Calculations on cubic PbPdTi (F-43m) with MACE-MPA-0 (machine-learned potential) yield a cell volume per atom of 21.1 Å³/atom.